Computed values

We ran PBE0-D3(BJ) on the gas-phase reaction GaMe2(OEt) → GaHMe2 + MeCHO (remark: not checked against measurements; the saddle lies below the separated products) and found that its ΔH‡ (298 K), one step is 124.8 kJ mol⁻¹ and its activation entropy ΔS‡ at T = 298 K and p = 1 bar for a single step is -10 J/(mol K).

We ran r2SCAN + a Boltzmann size-effect model on ThCr2Si2-type Ir<sub>2</sub>Si<sub>2</sub>Y (averaged over orientations, single crystal with fully diffuse surfaces) (remark: not checked against measurements; its bulk resistivity comes from a calculation that missed its lab check) and found that its square-wire resistivity at 295 K and 5 nm linewidth is 58.7 μΩ cm, its square-wire resistivity at 295 K and 10 nm linewidth is 39.5 μΩ cm, its square-wire resistivity at 295 K and 20 nm linewidth is 29.6 μΩ cm and its square-wire resistivity at 295 K and 50 nm linewidth is 23.8 μΩ cm.

We ran HSE on substitutional Bi on the Al site in AlN (aluminum nitride) and found that its 300 K emission peak width (FWHM) for capture of a CBM electron by the +1 charge state is 0.60 eV.

When an In atom (bonded to 5 O; to 4 O without the defect; 2.72 Å from the defect) at interstitial H (charge +1; as a hydroxyl; nearest metals Ga at 2.5 Å, Zn at 2.6 Å, Zn at 2.7 Å, In at 2.7 Å and Zn at 3.1 Å) in amorphous-phase InGaZnO<sub>4</sub> is calculated with r²SCAN (remark: not checked against measurements; a learned potential made the glass; without the cell's charged background, about 0.2 eV higher per unit of positive charge; with the core hole its sign may differ), the initial-state chemical shift of the In 1s binding energy from its mean in the defect-free film is 0.76 eV and the change in the atom's initial-state In 1s binding energy on introducing the defect is 0.26 eV.

When an isolated system of one neutral magnesium atom and one neutral antimony atom (lowest electronic state found, positive if the Sb end is positive) is calculated with scalar-relativistic r2SCAN, the dipole moment at a separation of 0.2 Å is -1.67 D, the dipole moment at a separation of 0.25 Å is -2.51 D, the dipole moment at a separation of 0.3 Å is -0.49 D, the dipole moment at a separation of 0.35 Å is 0.03 D, the dipole moment at a separation of 0.45 Å is -1.61 D and the dipole moment at a separation of 0.5 Å is -1.08 D.

We ran ωB97M-V//ωB97X-D3(BJ) on the gas-phase dissociation Si(OMe)3(O2CH) → Si(OMe)3 + O2CH (remark: not checked against measurements) and found that its bond dissociation energy D_0 is 5.62 eV.

When NbRh (#10) is calculated with r²SCAN (remark: not checked against measurements; the lattice has imaginary phonons at 295 K in one or more functionals), the areal ballistic conductance for transport normal to the (001) plane is 0.756 ×10¹⁵ S/m², the areal ballistic conductance for transport normal to the (100) plane is 1.01 ×10¹⁵ S/m², the areal ballistic conductance for transport normal to the (010) plane is 1.02 ×10¹⁵ S/m², the areal ballistic conductance for transport normal to the (110) plane is 1.08 ×10¹⁵ S/m², the areal ballistic conductance for transport normal to the (101) plane is 0.886 ×10¹⁵ S/m² and the areal ballistic conductance for transport normal to the (011) plane is 1.00 ×10¹⁵ S/m².

We ran r2SCAN+rVV10 on a free-standing (101) slab of polar orthorhombic (Pca21) HfO<sub>2</sub> with 8 cation layers (polar axis c, with 4 H2O taken up on each face and 1 × (H⁺ taken off on the positive face and H⁺ added on the negative face) per 36 Å² cell) (remark: not checked against measurements) and found that its bulk-referenced out-of-plane strain between cation planes 1 and 2 (labeled from the face with positive bound polarization charge) is -7.4 %, its bulk-referenced out-of-plane strain between cation planes 2 and 3 (labeled from the face with positive bound polarization charge) is 3.1 %, its bulk-referenced out-of-plane strain between cation planes 3 and 4 (labeled from the face with positive bound polarization charge) is -0.3 %, its bulk-referenced out-of-plane strain between cation planes 4 and 5 (labeled from the face with positive bound polarization charge) is -0.4 %, its bulk-referenced out-of-plane strain between cation planes 5 and 6 (labeled from the face with positive bound polarization charge) is -0.1 % and its bulk-referenced out-of-plane strain between cation planes 6 and 7 (labeled from the face with positive bound polarization charge) is 0.6 %.

We ran RPBE//rev-vdW-DF2 on the reaction RhO(Cp)* → RhO* + (Cp)* on Rh(111) (remark: DFT didn't follow the whole path) and found that its activation energy (E<sub>a</sub>) relative to the adsorbed reactant state is 1.14 eV.

When gaseous W(NtBu)2(NEtMe)2 is calculated with PBE0-D3(BJ), the molecular dipole is 0.54 D, the ε<sub>HOMO</sub> is -5.61 eV, the computed E<sub>gap</sub> (HOMO-LUMO) is 5.33 eV, the ZPE correction to the electronic energy is 1244.4 kJ mol⁻¹, the standard-state entropy at 298 K is 741 J/(mol K) and the calculated harmonic wavenumber of the strongest IR absorption band is 1303 cm-1.

We ran PBEsol on rescaled r2SCAN geometries on migration of the hydrogen interstitial in AlIr (#221) (remark: not checked against measurements; the real crystal is probably full of vacancies, unlike this ideal one) and found that its activation barrier for 3D migration neglecting zero-point vibrational energy is 0.61 eV and its activation energy for three-dimensional migration including r2SCAN zero-point energy is 0.62 eV.

When gaseous ZrCl2(OSiH3) (name: dichloro(siloxo)zirconium) is calculated with ωB97M-V//ωB97X-D3(BJ) (remark: not checked against measurements), the AIE is 7.31 eV.

We ran scalar-relativistic PBE0 on an isolated pair of neutral Te and Pt atoms (lowest electronic state found, head-on collision, by centre-of-mass energy) (remark: not checked against measurements) and found that its minimum interatomic separation R<sub>min</sub> in a collision at 300 eV is 1.018 Å, its minimum interatomic separation R<sub>min</sub> in a collision at 1000 eV is 0.765 Å and its minimum interatomic separation R<sub>min</sub> in a collision at 3000 eV is 0.563 Å.

We ran ωB97M-V//r2SCAN+rVV10 on the reaction Mo(CO)6 → Mo(CO)5* + CO at a full inhibitor layer of ethanol (bound by EtOH + OH* → C2H5O* + H2O; 5.4 per nm²) on amorphous Al<sub>2</sub>O<sub>3</sub> with 7.2 OH per 100 Å² of surface (1.11 nm² cell) (remark: not checked against measurements; a surface atom is drawn up, over an unknown barrier; one patch of a glass that a learned potential made; the slab has a lower form) and found that its reaction energy from the separated reactants to the adsorbed products is 1.65 eV and its energy of the separated products relative to the separated reactants is 1.75 eV.

When F⁺ fragment ion production via e⁻ + InF(OH) → In(OH) + F⁺ + 2e⁻ in the gas phase is calculated with ωB97M-V//ωB97X-D3(BJ) (remark: not checked against measurements), the thermochemical reaction threshold ΔE(0 K) is 20.27 eV.

We ran PBEsol on rescaled r2SCAN geometries on a substrate-free layer, 1.9 nm thick, parallel to the (110) plane of AlRu (#221) (9 atomic layers, 300 K, current along [001]) (remark: not checked against measurements; functionals differ widely on its moments) and found that its Sharvin conductance per width G<sub>Sh</sub>/W at a Fermi-level offset of -0.2 eV is 29.6 G₀/nm, its Sharvin conductance per width G<sub>Sh</sub>/W at a Fermi-level offset of -0.1 eV is 29.6 G₀/nm, its Sharvin conductance per width G<sub>Sh</sub>/W at a Fermi-level offset of +0.1 eV is 28.5 G₀/nm and its Sharvin conductance per width G<sub>Sh</sub>/W at a Fermi-level offset of +0.2 eV is 24.5 G₀/nm.

When an individual Ru atom on the (111) surface of Cu is calculated with GGA-PBEsol (remark: the same calculation in r2SCAN+rVV10 missed its lab check on barriers), the minimum activation energy for surface diffusion by hopping is 0.017 eV.

When the reaction In* + 3 F* + Ga(NMe2)3(g) → In vacancy + InF2(NMe2)(g) + GaF(NMe2)2(g) at a top In atom (originally bonded to 6 F) on InF<sub>3</sub>(01-12) (1.17 nm² cell) is calculated with r2SCAN+rVV10 (remark: this method missed its lab check on which materials etch), the overall reaction energy per removed atom is 4.72 eV.

We ran ωB97X-D3(BJ) on the transition state of the gas-phase reaction MoO2Br2 + Si(OH)(CH3)(OSiH3)2 → MoO(OSi(CH3)(OSiH3)2)(OH)Br2 (singlet path; second reactant: a molecular model of a silanol beside a methyl; surface modeled: a low-k organosilicate) and found that its length of the H-O bond being cleaved is 1.28 Å, its H-O Mayer bond order (breaking bond) is 0.34, its length of the developing molybdenum–oxygen bond is 2.11 Å, its Mayer bond order of the developing molybdenum–oxygen bond is 0.55, its length of the developing hydrogen–oxygen bond is 1.16 Å and its Mayer bond order of the developing hydrogen–oxygen bond is 0.53.

We ran LAK on r2SCAN geometries on a Zn atom (bonded to 4 O; 2.83 Å from the defect) at interstitial H (charge +1; as a hydroxyl; nearest metals Zn at 2.4 Å, Zn at 2.5 Å, Zn at 2.6 Å, In at 2.7 Å and Zn at 2.8 Å) in amorphous In-Zn oxide (In:Zn = 1:3) (remark: such values missed their lab check; a learned potential made the glass; includes a lasting rearrangement of the glass) and found that its ⁶⁷Zn quadrupolar coupling constant C_Q is -23.1 MHz.

We ran GGA-PBEsol on the N<sub>i</sub> defect in quartz-type GeO<sub>2</sub> (in the lowest form on its migration path) (remark: a rival form or path lies close; not checked against measurements) and found that its lowest principal value of the force dipole tensor at defect charge q = -1, Fermi level at the top of the valence band (positive when it dilates the crystal) is -4.8 eV, its middle principal elastic dipole moment at charge -1, Fermi level at VBM (sign convention: positive expands the crystal) is 3.6 eV and its P<sub>max</sub>(q = -1, E<sub>F</sub> = E<sub>VBM</sub>), largest eigenvalue of the elastic dipole tensor (positive = expansion) is 4.0 eV.

We ran GGA-PBEsol on tetragonal P42/nmc Hf<sub>0.5</sub>Zr<sub>0.5</sub>O<sub>2</sub> with La substituting 12.5% of the cation sites and charge-compensating vacancies on 3.12% of the O sites (stress-free, one quasi-random Hf14Zr14La4O62 cell) (remark: not checked against measurements; the tetragonal cell is distorted, and is tetragonal only on average) and found that its average ion-clamped dielectric constant ε<sub>∞</sub> is 5.27.

We ran PBEsol + Boltzmann transport with a constant mean free path on Lu2Pt (Pnma) (r2SCAN structure, axes b < a < c) (remark: the same calculation in r2SCAN missed its lab check; so anisotropic that a polycrystal's value can lie far from the mean) and found that its apparent carrier density 1/(e·abs(⟨R<sub>H</sub>⟩)) at 295 K is 29.7 ×10²² cm⁻³ and its Hall mobility at 295 K divided by the mean free path in nm is 0.0965 cm²/(V s).

When an isolated system of one neutral argon atom and one neutral zirconium atom (lowest electronic state found, head-on collision, by centre-of-mass energy) is calculated with scalar-relativistic PBE0 (remark: not checked against measurements), the minimum interatomic separation R<sub>min</sub> in a collision at 1 eV is 2.266 Å, the minimum interatomic separation R<sub>min</sub> in a collision at 3 eV is 1.996 Å, the minimum interatomic separation R<sub>min</sub> in a collision at 10 eV is 1.685 Å, the minimum interatomic separation R<sub>min</sub> in a collision at 30 eV is 1.388 Å, the minimum interatomic separation R<sub>min</sub> in a collision at 100 eV is 1.070 Å and the minimum interatomic separation R<sub>min</sub> in a collision at 300 eV is 0.808 Å.